First-principles data

Calculations on Bi2Ca4O9 (space group P-3c1) with HSE yield a volume of 14.4 Å³ per atom.
Calculations on Mg3Hg2Se5 (space group C2) with r²SCANh yield an electronic permittivity of 5.67, a lowest optical vibration at Γ of 31 cm⁻¹ and a highest vibration at Γ, with the longitudinal shift of 318 cm⁻¹.